Within hybrid DFT (HSE06), holes in TbTlTe₂ (R-3m, #166) is found to have a 900 K Seebeck coefficient when doped to 1e+18 carriers per cubic centimeter of 417 μV/K, a 900 K Seebeck coefficient when doped to 1e+19 carriers per cubic centimeter of 246 μV/K and a 900 K Seebeck coefficient when doped to 1e+20 carriers per cubic centimeter of 98 μV/K.

ZrNiAl-type RuScSi was studied in DFT (r2SCAN), where its ρ (I ∥ a) at 300 K equals 410 μΩ·cm and its electrical resistivity along the c axis at 300 K equals 34 μΩ·cm.

Within DFT (r2SCAN), LaYCu2O4 (P-3m1) (remark: has imaginary modes) is found to have a largest imaginary phonon frequency of -32 cm^-1 and a phonon cutoff frequency of 720 cm^-1.

BaAu2GeSe4 (I222) was studied in r²SCAN and r²SCAN+rVV10, where its static ε_r equals 13.